{"compound": "Bi₁₅SbO₂₄", "space_group": "P1", "method": "HSE06 with spin-orbit coupling", "excess of the least direct gap over the band gap with spin-orbit coupling in HSE06 [eV]": 0.00}